At the PBEsol+DMFT level, orthorhombic TiHf₂N (space group Cmmm) shows a largest lasting moment of a d shell in the paramagnet of 0.178 μB, a largest instantaneous moment of a d shell of 1.588 μB and a mass enhancement of the quasiparticles of 1.146. At the r2SCAN level, hexagonal Ni₂YSb (space group P6₃/mmc) shows a lattice constant a of 4.268 Å, a lattice constant c of 8.870 Å, a density of 7.787 g/cm³, a mean distance to the nearest neighbour of 2.646 Å and a mean distance from Y to its 14 nearest neighbours of 3.076 Å.